Calculated properties

When monoclinic (P21/c) HfO2 with Al on 3.12% of cation sites and F on 1.56% of anion sites (cell and ions relaxed to zero stress, single Hf31AlO63F SQS cell) is calculated with PBEsol (remark: not checked against measurements), the short lattice constant of the pseudocubic cell is 5.092 Å, the intermediate pseudocubic lattice parameter is 5.158 Å and the long-axis lattice parameter of the pseudocubic cell is 5.279 Å.
When the reaction [Mo(H2O)6]³⁺ + H2PO4⁻ ⇌ [Mo(H2PO4)(H2O)5]²⁺ + H2O in aqueous solution (ligand, in any protonation state: phosphate) is calculated with ωB97M-V/C-PCM//B3LYP-D4 with no outer waters (remark: the same calculation in ωB97M-V/SMD missed its lab check), the log K for binding at 25 °C is 17.7.
We ran ωB97X-D3(BJ) on gaseous MgCp⁺ (singlet, cation of: (cyclopentadienyl)magnesium) and found that its distance from central Mg to ligand C is 2.211 Å.
We ran r2SCAN+rVV10 with HSE06 band edges + a hydrogenic model with r2SCAN's band mass on F at the Se position in wurtzite CdSe (remark: spin-orbit coupling matters here, and is left out; this method missed its lab check) and found that its (+/0) level relative to the valence band maximum is 1.57 eV and its (+/0) level's depth below the conduction band minimum is 0.02 eV.
We ran r2SCAN+rVV10 on a short-circuited Rh(111)/Hf0.5Zr0.5O2(111)/Rh(111) capacitor with the film in the ferroelectric Pca2_1 phase (4-cation-plane slab with ordered cations, fcc Rh epitaxially strained to the slab, atomically abrupt contacts, no domain walls, zero of polarization at cubic fluorite) (remark: not checked against measurements; rough, as the film has no bulk-like middle) and found that its normal component of the zero-field polarization for the geometry of the film's central layers, measured from centrosymmetric cubic fluorite is 34.0 μC/cm2 and its relative change in out-of-plane lattice spacing from bulk to film center at the same in-plane lattice is 0.2 %.
When one impact of a neutral 6.8 eV Xe atom on clean Pt(111) surface (30° off-normal incidence, aimed along a line 1.00 Å from one top-layer Pt atom and 1.90 Å from another, substrate temperature 0 K, depths relative to the highest substrate atom, negative above it) is calculated with r2SCAN molecular dynamics (remark: one trajectory, not a mean), the projectile's kinetic energy 1.3 fs into the simulation is 6.86 eV, the projectile's kinetic energy 24 fs into the simulation is 6.91 eV, the projectile's kinetic energy 44.4 fs into the simulation is 6.90 eV, the projectile's kinetic energy 64.9 fs into the simulation is 6.60 eV, the projectile's kinetic energy 86.4 fs into the simulation is 5.37 eV and the projectile's kinetic energy 107.2 fs into the simulation is 1.99 eV.
We ran PBE0-D3(BJ) on gaseous Ga(acnac) (acnac: 4-methylamino-3-penten-2-onato) and found that its electric dipole moment is 3.74 D, its ε_HOMO is -5.93 eV, its calculated energy difference between the LUMO and the HOMO is 4.85 eV, its zero-point vibrational correction is 401.5 kJ/mol, its absolute entropy at 298 K (standard state) is 424 J/(mol K) and its harmonic IR peak position of the most intense band is 1582 cm^-1.
We ran HSE06-D3//r2SCAN+rVV10 on AlMe2Cl adsorbed on 4H-SiC(0001), with one H on each top Si atom (molecular adsorption, coverage 1.02 nm⁻²) (remark: not checked against measurements; counts from the monomer, though the vapour can be largely dimers) and found that its adsorption energy (negative if bound) is -0.55 eV.
When the surface step MoBr4* + Zn* → MoBr3* + ZnBr* on an Mo(110) slab carrying 14.3 preadsorbed Zn atoms per nm² (A = 1.12 nm²) is calculated with harmonic transition-state theory on r2SCAN+rVV10//rev-vdW-DF2 (remark: the same calculation in rev-vdW-DF2 missed its lab check on clean surfaces' barriers; the barrier may be too low, as DFT didn't follow the whole path; DFT didn't follow the whole path; may be too fast, as any rise to the separated fragments isn't counted), the base-10 logarithm of the per-site forward rate constant in s⁻¹ at 200 °C and unit coverages is 7.7, the base-10 logarithm of the per-site forward rate constant in s⁻¹ at 300 °C and unit coverages is 8.6 and the base-10 logarithm of the per-site forward rate constant in s⁻¹ at 400 °C and unit coverages is 9.3.
When an In atom (bonded to 5 O; 2.51 Å from the defect) at interstitial H (charge +1; as a hydroxyl; nearest metals In at 2.4 Å, In at 2.5 Å, In at 2.6 Å, In at 2.8 Å and In at 3.3 Å) in indium zinc oxide (amorphous, 5 In per 1 Zn) is calculated with r2SCAN (remark: not checked against measurements; a learned potential made the glass; without the cell's charged background, about 0.2 eV higher per unit of positive charge; with the core hole its sign may differ), the initial-state In 1s core-level shift (CLS) from the mean In binding energy in the defect-free film is 0.06 eV and the initial-state In 1s core-level shift (CLS) from the same atom's binding energy in the pristine structure is 0.04 eV.
We ran PBEsol on Yb-substituted GaN in the rocksalt structure (Yb cation-site fraction 4.17%) (cell and ions relaxed to zero stress, single Ga46Yb2N48 SQS cell) (remark: not checked against measurements) and found that its a is 4.250 Å.
When Ir at the Al position in corundum (Al2O3) (charge 0, atom: Al with 6 O at 1.84 to 2.02 Å, 2.6 Å from the defect) is calculated with r2SCAN ΔSCF (remark: such values missed their lab check, which had only other elements), the binding-energy shift of the Al 2p photoemission peak from its position in the defect-free material is 0.26 eV, the initial-state Al 2p binding-energy shift with respect to the pristine crystal is 0.31 eV and the screening contribution to the Al 2p binding-energy shift with respect to the pristine crystal is -0.05 eV.
We ran r2SCAN with a full core hole on an O atom (neighbours Ga at 1.92 Å (which has 5 O), Zn at 1.97 Å (4 O), Zn at 2.06 Å (5 O), In at 2.18 Å (5 O)) in am-InGaZnO4 (defect-free, melt-quenched sample 8, broadened by 1 eV, energy scale aligned to the experimental peak of ZnO) (remark: not checked against measurements; a learned potential made the glass) and found that its peak absorption cross section at the oxygen K edge (1st peak out of 3) is 1.22 Mb, its σ_abs at O K-edge peak 2 of 3 is 0.56 Mb and its σ_abs at the 3rd of 3 O K-edge peaks is 0.60 Mb.
We ran CCSD(T)//ωB97X-D3(BJ) on the gas-phase dissociative electron attachment e⁻ + ScCl2I → ScClI⁻ + Cl (remark: not checked against measurements; spin-contaminated) and found that its 0 K thermochemical threshold energy is 3.57 eV.
We ran a mean-field microkinetic model on rev-vdW-DF2 (worse than guessing on published processes) on thermal atomic layer deposition of Rh on Rh(211) using [RhCl(PF3)2]2 and SiH4 (doses: 10 Pa for 2 s then 100 Pa for 10 s, with 5 s purges) (remark: this model missed its lab check; every site acts as a step edge in the model; some by-products' volatility is assumed; saturation is unsure, as dense layers rebuild the surface; unlimited, CVD-like growth from an endless supply of gas) and found that its net Rh growth per cycle at 300 °C is 64 atoms/nm².
When SiF2I2* ⟶ SiF2I* + I* at the Ni-terminated (100) facet of δ-phase Ni2Si (lattice constants b < a < c) is calculated with RPBE//rev-vdW-DF2 (remark: not checked against measurements; a bond is so stretched that an adsorbate may be little more than its pieces), the energy of reaction with all species adsorbed separately is -1.69 eV.
When the Al-substituted Σ5 (310)[001] STGB (Ru site) of CsCl-type RuAl (solute coverage of 3.55 nm⁻²) is calculated with r2SCAN, the minimum Al–Ru separation is 2.45 Å, the d_min(Al-Al) is 2.61 Å and the increase in normal expansion over the pure, solute-free grain boundary is 0.06 Å.
We ran rev-vdW-DF2//r2SCAN+rVV10 on the reaction O(surface) + F2(g) → 2 F(surface) + 1/2 O2(g) on fluorinated bixbyite In2O3(111), with 3.4 bridging F per nm², after replacing 2.3 O per nm² by 2 F each (1.78 nm² cell) (remark: not checked against measurements; a rebuilt layer, which a real surface needn't reach) and found that its average ΔE of reaction over the coverage range from zero to the present coverage is -4.18 eV.
We ran transition-state theory on optB88-vdW//r2SCAN+rVV10 (no better than guessing on published processes) on the initial uptake of tricarbonyl(trimethylenemethane)ruthenium after the inhibitor butylamine (100 Pa; a layer with a one-molecule gap in each cell wherever it stays) on bare TiN(100) versus amorphous SiO2 with 4.1 OH per nm² (precursor at 10 Pa) (remark: r2SCAN+rVV10 missed its lab check on sticking probabilities; first steps on ideal surfaces, not a film's selectivity; one patch of a glass that a learned potential made; the reference surface relaxed to a lower form; the slab has a lower form; this approach missed its lab check on selectivity; uptake on TiN(100) is rough) and found that its orders of magnitude in uptake-rate ratio, TiN(100) over SiO2, at 150 °C is -20.8.
We ran r2SCAN+rVV10 on tetrakis(dimethylamido)titanium adsorbed on a full inhibitor layer of acetic acid (bound by AcOH → C2H3O2* + ½ H2; 7.6 per nm²) on clean Ru(0001) surface (supercell area of 1.57 nm²) (remark: not checked against measurements) and found that its energy of molecular adsorption, with negative values meaning bound is -0.56 eV.
We ran r2SCAN on polar orthorhombic (Pca21) Hf0.5Zr0.5O2 with Gd on 12.5% of the cation sites and compensating vacancies on 3.12% of the O sites ((001) film at 0% biaxial strain, one quasi-random Hf14Zr14Gd4O62 cell) (remark: not checked against measurements) and found that its tr(ε^S)/3 (static, relative) is 24.6, its clamped out-of-plane dielectric constant of the film (static) is 27.8, its mean optical dielectric constant is 4.73, its static relative permittivity ε_r along the long axis a at constant strain is 20.9, its constant-strain static dielectric constant, b-axis component is 25.0 and its polar-axis (c) static dielectric constant, strain-clamped is 27.8.
We ran transition-state theory on rev-vdW-DF2//r2SCAN+rVV10 on tricarbonyl(trimethylenemethane)ruthenium adsorbed on a full inhibitor layer of aniline (bound by aniline + OH* → C6H6N* + H2O; 3.8 per nm²), less one molecule per cell, on disordered RuO2 layer on Ru(0001), with 3.8 OH per nm² (a model of ruthenium's native oxide) (1.57 nm² cell) (remark: not checked against measurements; its electronic state is in doubt; one patch of a glass that a learned potential made; with estimated vibrations) and found that its Arrhenius activation energy for molecular desorption (250 °C) is 0.67 eV, its log10 of the rate coefficient for molecular desorption in s⁻¹ at 150 °C is 9.6, its log10 of the rate coefficient for molecular desorption in s⁻¹ at 250 °C is 11.1 and its log10 of the rate coefficient for molecular desorption in s⁻¹ at 350 °C is 12.1.
We ran B3LYP-D4/C-PCM with no outer waters on [Mg(H2PO4)(H2O)5]⁺(aq) (octahedral, singlet, ligand bound by 1 phosphoryl O, protonated at phosphoryl O ×2; ligand, in any protonation state: phosphate) and found that its O–H bond length for the most positively charged H is 0.973 Å, its vibrational ZPE is 423.4 kJ/mol and its ligancy of Mg is 6.
We ran HSE06 on r2SCAN geometries on an In atom (bonded to 5 O; 2.68 Å from the defect) at interstitial H (charge -1; as H on metal; nearest metals Zn at 1.7 Å, Zn at 1.7 Å, In at 2.7 Å, In at 3.2 Å and Zn at 3.4 Å) in amorphous In-Ga-Zn-O (In:Ga:Zn = 2:1:2) (remark: such values missed their lab check, which had only other elements; a learned potential made the glass; usually not the lowest form at this charge) and found that its ¹¹⁵In NQCC (C_Q) is -202 MHz.
When the reaction C-H* + RuO4 → C-(RuO4·H)* at a full inhibitor layer of butyltrihydroxysilane (bound by Si(nBu)(OH)3 → SiC4H11O3* + H*; 2.8 per nm²) on methylated a-SiO2 (SiOCH model) with 2.8 Si-CH3 and 1.4 OH per nm² (supercell area of 1.45 nm²) is calculated with rev-vdW-DF2//r2SCAN+rVV10 (remark: not checked against measurements; one patch of a glass that a learned potential made; the slab may have a lower form), the reaction energy to the adsorbed products, relative to the separated reactants is -0.63 eV.
We ran scalar-relativistic r2SCAN on a pair of neutral I and Hg atoms in vacuum (putative electronic ground state) and found that its E_HOMO at R = 0.9 Å is -2.58 eV, its E_HOMO at R = 1 Å is -2.38 eV, its E_HOMO at R = 1.1 Å is -2.62 eV, its E_HOMO at R = 1.2 Å is -3.01 eV, its E_HOMO at R = 1.3 Å is -3.38 eV and its E_HOMO at R = 1.4 Å is -3.70 eV.
We ran PBEsol ΔSCF on r2SCAN geometries on Cu at the Zn position complexed with In at the Zn position in ZnO (charge 0, atom: O with 3 Zn at 1.99 to 2.03 Å and 1 In at 2.07 Å, 2.1 Å from the defect) (remark: such values missed their lab check) and found that its binding-energy shift of the O 1s photoemission peak from its position in the defect-free material is 0.25 eV.
When Hf on Si's site in β-Si3N4 [P63/m] (charge -1, spin 1/2, about Cs symmetry) is calculated with r2SCAN on HSE06 geometries, the spin population summed over all Hf atoms is 0.37 electrons, the spin population summed over all N atoms is 0.31 electrons and the spin population summed over all Si atoms is 0.33 electrons.
We ran optB86b-vdW on a parallel bilayer van der Waals heterostructure of PtSe2 on HfS2 undergoing interlayer sliding from AbC AbC to AbC BcA (stacking order: bottom → top, anions: uppercase, in-plane lattices: strained to match) (remark: not checked against measurements) and found that its lattice parameter is 3.659 Å, its change in the electrostatic potential jump, upper minus lower vacuum is 66.4 mV and its switchable out-of-plane polarization P_2D (half the absolute change in dipole per area) is 0.294 pC/m.
When a surface O atom (bonded to H and 2 Ir; 0.4 Å above the adsorbate-free surface's top heavy atom) beside the adsorbed product of the step Ru(EtCp)2 → C14H17Ru* + H* (Ru(EtCp)2 dissociates at a C-H bond of an ethyl's CH3) on 0.25 ML O(fcc)/Ir(111)-(2×2) (θ = 0.98 nm⁻²) is calculated with r2SCAN+rVV10 (remark: the product may have lower forms), the internuclear distance of the oxygen-hydrogen bond is 0.97 Å, the distance from O to its nearest bonded Ir neighbour is 2.14 Å and the length of the longest oxygen–iridium bond is 2.15 Å.
When a free-standing (-101) film of 10 cation layers cut from monoclinic (P21/c) HfO2 (bare) is calculated with one-shot HSE06 on r2SCAN+rVV10 orbitals and geometries (remark: this method missed its lab check; the k-mesh can miss a band edge), the IE from the bulk valence band edge (two-face mean) is 7.74 eV.
We ran HSE06-D3(BJ)//r2SCAN+rVV10 on the reaction O-H* + Hf(OtBu)4 → O-Hf(OtBu)3* + tBuOH (Hf(OtBu)4 = tetrakis(tert-butoxo)hafnium) on monoclinic ZrO2(-111), hydroxylated (4.5 bridging OH per nm²) (supercell area of 1.33 nm²) (remark: r2SCAN+rVV10 missed its lab check on barriers) and found that its transition-state energy relative to the separated reactants is -2.36 eV.